First-principles data

According to the learned potential PET-MAD, at its own relaxed structure and not DFT's, NaIr2O4H (P21/m) has a volume in a learned potential, at its own relaxed structure of 10.27 Å³ per atom, a formation energy in a learned potential, at its own relaxed structures of -0.958 eV per atom and an energy above rivals in a learned potential, at its own relaxed structures of 118 meV per atom.
According to the learned potential PET-MAD, at its own relaxed structure and not DFT's, KTl (R-3m) has a volume in a learned potential, at its own relaxed structure of 38.76 Å³ per atom, a formation energy in a learned potential, at its own relaxed structures of -0.104 eV per atom and an energy above rivals in a learned potential, at its own relaxed structures of 102 meV per atom. Experimentally, KTl (Cmce) has a formation enthalpy of -13.5 kcal/mol, or -0.293 eV/atom (298 K).
At the the learned potential PET-MAD, at its own relaxed structure and not DFT's level, OsTh2N4 (I4/mmm) shows a volume in a learned potential, at its own relaxed structure of 14.26 Å³ per atom, a formation energy in a learned potential, at its own relaxed structures of -1.233 eV per atom and an energy above rivals in a learned potential, at its own relaxed structures of 12 meV per atom.
At the the learned potential PET-OMATPES, at its own relaxed structure and not DFT's level, Ni3Ti3Si2B (P-62m) shows a volume in a learned potential, at its own relaxed structure of 12.12 Å³ per atom, a formation energy in a learned potential, at its own relaxed structures of -0.694 eV per atom and an energy above rivals in a learned potential, at its own relaxed structures of 137 meV per atom.
At the the learned potential PET-MAD, at its own relaxed structure and not DFT's level, Mo3Te4S2 (P31m) shows a volume in a learned potential, at its own relaxed structure of 24.28 Å³ per atom, a formation energy in a learned potential, at its own relaxed structures of -0.409 eV per atom and an energy above rivals in a learned potential, at its own relaxed structures of 127 meV per atom.
At the the learned potential PET-OMATPES, at its own relaxed structure and not DFT's level, U2Ir5PdB (P4/mmm) shows a volume in a learned potential, at its own relaxed structure of 15.88 Å³ per atom, a formation energy in a learned potential, at its own relaxed structures of -0.614 eV per atom and an energy above rivals in a learned potential, at its own relaxed structures of 58 meV per atom.
According to the learned potential PET-MAD, at its own relaxed structure and not DFT's, TiLiBO4 (I-4) has a volume in a learned potential, at its own relaxed structure of 10.85 Å³ per atom, a formation energy in a learned potential, at its own relaxed structures of -2.820 eV per atom and an energy above rivals in a learned potential, at its own relaxed structures of 82 meV per atom.
According to the learned potential PET-OMATPES, at its own relaxed structure and not DFT's, VTi2AgSe6 (P312) has a volume in a learned potential, at its own relaxed structure of 22.33 Å³ per atom, a formation energy in a learned potential, at its own relaxed structures of -1.032 eV per atom and an energy above rivals in a learned potential, at its own relaxed structures of 12 meV per atom.